a-InGaZnO$_{4}$, O atom (neighbours Ga at 1.86 Å (which has 4 O), Zn at 1.95 Å (4 O), In at 2.10 Å (5 O)), non-defective cell, melt-quench realization 1, spectrum broadened by 1 eV, photon energies calibrated using the experimental ZnO peak | r²SCAN with half a core hole (remark: not checked against measurements; a learned potential made the glass) | O K-edge absorption cross section at the 1st of 3 peaks: 0.91 Mb | σ$_{peak}$ (O K-edge, 2nd of 3 peaks): 0.87 Mb | O K-edge XANES peak cross-section (peak 3 of 3): 0.86 Mb